DFT results

YPd2Sn, (110) film, about 7 Å thick, with Au for the outermost Pd | TASK | electron work function: 3.41 eV
La-Y-Ag compound La5YAg4 [P4/mmm], (101) surface, d_slab = 11.0 Å | optB88-vdW | electron work function: 3.57 eV
ordered W0.5Mo0.5Ge2(010) surface [Cmmm], d_slab = 4.1 Å | GGA-PBEsol | electron work function: 4.52 eV
Ni-Al compound Ni3Al [Pmmn], (100) surface, d_slab = 6.1 Å | GGA-PBEsol | electron work function: 5.06 eV
Sr-Mg-Ga compound SrMgGa4 [P-6m2], (11-20) surface, d_slab = 6.6 Å | GGA-PBEsol | electron work function: 3.47 eV
anticotunnite Mg2Si(001) surface, d_slab = 4.0 Å | EV93 | electron work function: 2.69 eV
La-Ir-Ni compound La2Ir2Ni [Immm], (100) surface, d_slab = 8.5 Å | MS0 | electron work function: 2.58 eV
Pt-Pd-Cu compound Pt3Pd2Cu [P-3m1], (10-10) surface, d_slab = 7.1 Å | DFT-LDA | electron work function: 5.62 eV
Hf-Au-Al compound HfAuAl [P6_3/mmc], (11-20) surface, d_slab = 8.9 Å | GGA-PBEsol | electron work function: 4.59 eV
Mg4In2N [I41/amd], (110) surface, 7.7 Å film | DFT-LDA | electron work function: 3.84 eV
Co-Cu compound Co5Cu2 [R-3m], (11-20) surface, d_slab = 6.2 Å | DFT-LDA | electron work function: 4.54 eV
Cs2NbCl4I2(100) surface [I4/mmm], d_slab = 11.6 Å | r²SCAN+SOC | electron work function: 4.32 eV
Lu2Cu2In [P4/mbm], (100) surface, 3.6 Å film | r²SCAN+D3(BJ)-ATM | electron work function: 3.25 eV
lanthanum cobalt palladium phosphide (LaCoPdP2), (110)-oriented slab, t_film ≈ 8 Å, surface ∥ parent {100}_tet, Ru replacing the outermost Co | optB88-vdW | electron work function: 3.93 eV
HfTiV2Se8 [C2/m], sheet, 2 layers | r²SCAN | electron work function: 5.72 eV
PuOs2Si2 [I4/mmm], (100) surface, 4.1 Å film | TM (remark: doubtful) | electron work function: 4.41 eV
Pt-Ag-Cu compound PtAgCu2 [R-3m], (11-20) surface, d_slab = 4.1 Å | GGA-PBEsol | electron work function: 4.75 eV
vanadium germanide (VGe2) [I4/mmm], (100) surface, d_slab = 4.9 Å | WC | electron work function: 4.50 eV
La3N2S(11-20) surface [P-3m1], d_slab = 9.5 Å | r²SCAN | electron work function: 2.03 eV
barium cobalt nickel phosphide (BaCoNiP2), (100)-oriented slab, roughly 8 Å in thickness, outermost Ba sites occupied by Ca | r²SCAN | electron work function: 4.19 eV
Ti4CoGe3 [I4/mcm], (101) surface, 11.0 Å film | DFT-LDA | electron work function: 4.10 eV
Pd-In compound PdIn [P2_13], (001) surface, d_slab = 10.4 Å | HSE | electron work function: 4.30 eV
titanium vanadium oxide (TiVO4), (110)-oriented slab, approximately 14 Å in thickness, {112}-oriented with respect to the parent tetragonal axes | GGA-PBEsol | electron work function: 5.13 eV
Ag-Al compound Ag5Al [P-3m1], (10-10) surface, d_slab = 10.0 Å | HSE | electron work function: 4.14 eV